Simulation summary

Crystal	Symmetry	Case	Method	Remark	Result
amorphous-phase Ga₂O₃	-	Ga atom (bonded to 5 O; 3.25 Å from the defect) at an O vacancy (charge 0; the missing O was bonded to 3 Ga; nearest metals Ga at 1.5 Å, Ga at 1.7 Å, Ga at 2.2 Å, Ga at 3.3 Å and Ga at 3.5 Å)	DFT (r2SCAN)	such values missed their lab check; a learned potential made the glass	⁷¹Ga quadrupole coupling constant (C_Q) -15.3 MHz; asymmetry parameter of the nuclear quadrupole interaction 0.60
low-density amorphous structure of InGaZnO₄ at 5.53 grams per cubic centimetre	-	Ga atom (bonded to 5 O; 3.69 Å from the defect) at interstitial H (charge -1; as a hydroxyl; nearest metals Zn at 2.3 Å, Zn at 2.4 Å, Ga at 3.0 Å, In at 3.0 Å and Zn at 3.0 Å)	HSE06 on r2SCAN geometries	such values missed their lab check; a learned potential made the glass; metals trap two of the electrons, and in HSE06 such forms are almost never as stable as charge +1; includes a lasting rearrangement of the glass	⁷¹Ga quadrupole coupling constant (C_Q) -6.2 MHz
gaseous Hf(OMe)3(SMe)	-	name: (methanethiolato)trimethoxohafnium	B2GP-PLYP-D3(BJ)//ωB97X-D3(BJ)	not checked against measurements; the ion is at best metastable; a dipole-bound anion wouldn't show in this basis	adiabatic electron affinity (AEA) -0.42 eV
bare monoclinic WO3(001)	-	ordered monolayer of the phosphonic acid C2H7O3P (R-PO(OH)2 → RPO3H* + H*, R = ethyl, H* on a surface anion), 3.69 molecules per nm², 2 per cell	r2SCAN+rVV10 on rev-vdW-DF2 geometries	this kind of calculation missed its lab check; such changes were mostly too negative; protons moved, so the layer isn't quite the equation's product	coating-induced work function change Δφ from the vacuum level shift under flat-band conditions -1.83 eV
gaseous CuCp(PH3)	-	name: (cyclopentadienyl)(phosphine)copper	ωB97M-V without VV10//ωB97X-D3(BJ)	not checked against measurements	isotropic static electronic polarizability 16.0 Å3
monoclinic ZrO2	P21/c	Mg migration by the interstitial mechanism, path: the lowest for long-range travel, charge +2	DFT-PBEsol	a rival form or path lies close; not checked against measurements	activation volume for migration (positive when the barrier increases with pressure) 7.8 Å3; ∂E_m/∂ε_biax in the (001) plane, tensile strain positive -96 meV/%; change in migration barrier per unit tensile strain, uniaxial stress along [100] -40 meV/%
bcc W(110)/Cl/bcc W(110) junction with 12.3 Cl atoms per nm²	-	stack given from the bottom upwards, close-packed rows aligned	DFT (r2SCAN)	an idealized interface; a lower structure may exist	Bader charge per area on the Cl (positive = electron loss) -7.6 e/nm²
+2 charge state of a peroxide created by self-trapping of holes in a-In-Zn-O (In-to-Zn ratio of 2 to 1)	-	on atoms within a few Å of an O site at the top of the valence band, originally bonded to Zn at 1.89 Å, In at 2.05 Å, Zn at 2.10 Å, In at 2.19 Å	HISS	a learned potential made the glass; not checked against measurements, and a related check on crystals missed; one site in one model; includes a lasting rearrangement of the glass	E_c − ε(0/2+) 1.69 eV; ε(0/2+) − E_v 1.18 eV
Hf in place of one Co atom 0.2 Å below the Al/Co-terminated CoAl(110) surface	-	-	rev-vdW-DF2	this method missed its lab check on pure metals	Hf_Co defect formation energy (μ_Hf from solid Hf, μ_Co from ferromagnetic bulk Co) 0.81 eV; E_segr from a like site at 4.1 Å depth to this site (negative if exothermic) -1.80 eV
Sc–Ga pair (neutral atoms, isolated)	-	lowest-energy state found, with respect to the isolated atoms	scalar-relativistic Hartree-Fock	not checked against measurements	potential energy of interaction with the atoms 1.8 Å apart 5.486 eV; potential energy of interaction with the atoms 2 Å apart 2.498 eV; potential energy of interaction with the atoms 2.2 Å apart 0.995 eV; potential energy of interaction with the atoms 2.4 Å apart 0.325 eV
free-standing Hf₀.₅Zr₀.₅O₂ slab (parent phase: monoclinic P21/c, orientation: (001), cation layers: 4)	-	hafnium planes alternating with zirconium planes, each surface having 2 oxygen atom(s) per 27 Å² cell replaced with 2 fluorine atoms apiece	r2SCAN+rVV10	not checked against measurements; the k-mesh can miss a band edge	ionization energy of the surface with the higher vacuum level 9.65 eV; ionization energy (IE) on the side with the lower vacuum energy 9.60 eV; electron affinity of the surface with the higher vacuum level 5.12 eV; electron affinity E_ea of the termination with the lower vacuum energy 5.07 eV; calculated E_g (counting any surface states) 4.53 eV
a single Ag adatom on Si(111), with one H on each top Si atom	-	-	HSE06//r2SCAN+rVV10	the same calculation in r2SCAN+rVV10 missed its lab check on barriers; the program warned about an electronic state	minimum activation energy for surface diffusion by hopping 0.011 eV